First-principles data

Ga4PN3 (space group P-43m), on the lattice of Al4PN3 by PET-OMAD-S (machine-learned potential) → Hill-averaged shear modulus G$_{H}$ 77.61 GPa, Hill Young's modulus E$_{H}$ 203.6 GPa, elastic stiffness c11 247.7 GPa, elastic stiffness c12 146.0 GPa, elastic stiffness c44 103.0 GPa, Poisson's ratio (Hill) 0.311
W$_{2}$MoO$_{6}$, 2D sheet by SCAN → CBM depth below vacuum 5.45 eV
RhIr$_{3}$O$_{8}$ (space group #65) by DFT (PBEsol) (remark: doubtful: it includes the strain energy of another functional's geometry) → formation energy per atom -0.89 eV atom⁻¹
Pt$_{2}$Ni$_{2}$GeSi (space group #8) by DFT (PBEsol) → formation energy per atom -0.47 eV atom⁻¹
AuAg$_{3}$ (space group #65), uniaxial [001] strain of +1.5% by DFT (PBE) (remark: doubtful) → average band velocity magnitude at E$_{F}$ 11.20 10⁵ m/s, E(ε) − E(0) 1.470 meV/atom
K2AgNiF6 (space group Fm-3m) by SevenNet-0 (machine-learned potential) → incompressibility 63 GPa
SnGe$_{7}$ (space group #160), +3% (0001) biaxial strain by DFT (PBEsol) → average volume per atom 25.4 Å³ per atom
HfMo$_{2}$Si$_{2}$ (space group #139) by DFT (PBE) → electronic density of states near the Fermi level (within about 0.2 eV) 0.952 states/eV per atom, ħω_p (directional average) 5.364 eV, bare in-plane plasma frequency ω$_{p}$,ab 5.271 eV, c-axis unscreened plasma energy 5.546 eV, (ρλ)_avg over directions 8.018 10⁻¹⁶ Ω m², (ρλ)_ab 7.737 10⁻¹⁶ Ω m²